At the r²SCAN level, M'-type gadolinium tantalate shows a mass density of 8.81 g cm⁻³, a decomposition energy (negative if stable) of -63 meV/atom and an energy of cohesion of 7.40 eV/atom.